Computed values

r2SCAN meta-GGA predicts that Ti8NiSn2 (Cm) has a formation energy of -0.26 eV/atom. r2SCAN+rVV10 predicts that K2IF (P4/nmm, tetragonal) has a formation energy of -2.33 eV/atom. r2SCAN meta-GGA predicts that Ba2PdAu2 (C2/m, monoclinic) has a formation energy of -0.74 eV/atom. r2SCAN meta-GGA predicts that Ca3LaAl8 (P3m1, trigonal) has a formation energy of -0.39 eV/atom. r2SCAN meta-GGA predicts that CuCo2Cr6Se12 (C2/m) has a formation energy of -0.66 eV/atom. r2SCAN meta-GGA gives Ti2Zn2GaAl (P-6m2, hexagonal) a formation energy of -0.37 eV/atom. r2SCAN+rVV10 gives Cs6At2Br3 (C2/m, monoclinic) a formation energy of -1.65 eV/atom. r2SCAN meta-GGA predicts that Sr5Ag2Zn (I4/mcm) has a formation energy of -0.19 eV/atom. r2SCAN+U predicts that SrMnNpO5 (P-1, triclinic) has a formation energy of -3.01 eV/atom. r2SCAN meta-GGA predicts that LaMg2GaN (Cmcm) has a formation energy of -0.71 eV/atom. r2SCAN meta-GGA gives TiWMn (I4mm) a formation energy of -0.03 eV/atom. r2SCAN meta-GGA gives ScCo2Ni4 (I4/mmm, tetragonal) a formation energy of -0.16 eV/atom. r2SCAN meta-GGA predicts that cesium zinc trifluoride (P6_3/mmc, hexagonal) has a formation energy of -2.77 eV/atom. r2SCAN meta-GGA predicts that Ca2AlSi (Amm2, orthorhombic) has a formation energy of -0.47 eV/atom. r2SCAN meta-GGA gives zirconium (P6_3/mmc, hexagonal) a formation energy of 0.07 eV/atom. r2SCAN meta-GGA gives Ag5Zn4 (I4/mmm, tetragonal) a formation energy of -0.02 eV/atom. r2SCAN meta-GGA gives YScMg3 (P-1, triclinic) a formation energy of 0.00 eV/atom. r2SCAN meta-GGA gives Rb4Bi2O5 (Cm) a formation energy of -1.44 eV/atom. r2SCAN meta-GGA gives Ba6ZnIn2 (P4_2/mnm, tetragonal) a formation energy of -0.33 eV/atom. r2SCAN meta-GGA gives Li4Ho3YS8 (R-3m) a formation energy of -2.13 eV/atom. r2SCAN meta-GGA gives La(BF4)3 (P6_3/m, hexagonal) a formation energy of -3.43 eV/atom. r2SCAN meta-GGA gives LaCo2SnN (Cmcm, orthorhombic) a formation energy of -0.51 eV/atom. r2SCAN meta-GGA gives AgInGe2O6 (C2/c, monoclinic) a formation energy of -1.50 eV/atom. r2SCAN meta-GGA predicts that YPt2CuGa (I-4m2, tetragonal) has a formation energy of -0.84 eV/atom.